Calculated properties

formula	space group	functional	remark	result
Ba2AgNi3F12	#12	r2SCAN+U	-	field gradient Vzz (Ag) -9.62 ×10²¹ V/m²; field gradient's asymmetry (Ag) 0.59; field gradient Vzz (Ba) 20.0 ×10²¹ V/m²; field gradient's asymmetry (Ba) 1; quadrupole coupling size (Ba) 114 MHz; highest NQR line (Ba) 65.9 MHz
huntite-type neodymium gallium borate	-	DFT (r2SCAN)	-	electrons per atom (filled shells, B 2p) 1.0; band centre from the valence band top (filled shells, B 2p) -4.55 eV; electrons per atom (filled shells, O 2p) 4.9; band centre from the valence band top (filled shells, O 2p) -2.90 eV
SrCu6Si2	P4/mmm	DFT (r2SCAN)	-	elastic constant (C11) 201 GPa; elastic constant (C12) 30.5 GPa; elastic constant (C13) 82.8 GPa; elastic constant (C33) 169 GPa; elastic constant (C44) 79.1 GPa; elastic constant (C66) 25.7 GPa
BiMgO(PO4)	P21/c	DFT (r2SCAN)	-	energy above hull 0.0 meV/atom; cohesive energy 5.07 eV/atom; density 5.64 g/cm³; formation energy with spin-orbit coupling -2.311 eV/atom
Sc(NO3)2(OH)·3H2O	P-1	r2SCAN+rVV10	-	calculated least direct gap 4.16 eV
TlScGeBr6	P312	r2SCAN+SOC	-	valence spin splitting 42 meV; valence spin splitting coefficient α 0.28 eV Å; conduction spin splitting 49 meV
Cs2SrCaCl6	Fm-3m	r2SCAN+rVV10	-	electron effective mass 0.41 electron masses
Sr2Cu2TeSF2	#99	hybrid DFT (HSE06)	-	calculated least direct gap 2.27 eV; calculated band gap with spin-orbit coupling 2.11 eV; calculated least direct gap with spin-orbit coupling 2.11 eV
YNi5Sb3	#63	DFT (r2SCAN)	-	electrons per atom (filled shells, Y 4d) 2.3; band centre from the Fermi level (filled shells, Y 4d) -2.94 eV; electrons per atom (filled shells, Ni 3d) 9.0; band centre from the Fermi level (filled shells, Ni 3d) -1.92 eV; electrons per atom (filled shells, Sb 5s) 1.6; band centre from the Fermi level (filled shells, Sb 5s) -10.45 eV
La5Cu19P12	#189	DFT (r2SCAN)	-	volume 15.4 Å³ per atom
HoTm2YN4	P2/m	r2SCAN shifted to the HSE06 gap	4f levels left out	calculated onset above band gap 0.41 eV; onset of direct absorption at 10 per μm 1.55 eV; direct absorption at 589 nm 19 per μm; efficiency of an ideal solar cell 0.5 μm thick by direct absorption 21.3 %
Zr4AgAuC2	#38	DFT (r2SCAN)	-	bulk modulus 153 GPa
Rh2CuAl3	#123	DFT (r2SCAN)	-	field gradient Vzz (Rh) 1.54 ×10²¹ V/m²; field gradient's asymmetry (Rh) 0.00; field gradient Vzz (Cu) -1.02 ×10²¹ V/m²; field gradient's asymmetry (Cu) 0.00; quadrupole coupling size (Cu) 5.42 MHz; highest NQR line (Cu) 2.71 MHz
CaAg2PuCl8	#10	r2SCAN+U	-	field gradient Vzz (Ag) 4.40 ×10²¹ V/m²; field gradient's asymmetry (Ag) 0.20; field gradient Vzz (Ca) -2.79 ×10²¹ V/m²; field gradient's asymmetry (Ca) 0.58; quadrupole coupling size (Ca) 2.75 MHz; highest NQR line (Ca) 0.568 MHz
La5Ni5Cu2	#12	DFT (r2SCAN)	-	width of hyperbolic range 0.00 eV; mean interband ε2 from 800 to 2500 nm 38
ZnScInTe3	#62	r2SCAN+rVV10	-	volume 28.8 Å³ per atom